Calculated properties

| Formula | Case | Functional | Remark | Arrhenius Ea of the reaction from the adsorbed state at 250 °C [eV] | log10 of the surface reaction rate constant relative to the adsorbed state, k in s⁻¹, T = 250 °C | log10(k_−1/s⁻¹) for the reverse step at 250 °C | lg(rf / s⁻¹) per site, reverse reaction excluded, T = 250 °C |
|---|---|---|---|---|---|---|---|
| OH-terminated amorphous TiO2 (4.1 OH nm⁻²) | reaction O-H* + butanal → O-(butanal·H)*, surface cell area 1.46 nm², p = 10 Pa | transition-state theory on ωB97M-V//r2SCAN+rVV10 | r2SCAN+rVV10 missed its lab check on sticking probabilities; one patch of a glass that a learned potential made | 0.73 | 4.9 | 8.8 | 2.3 |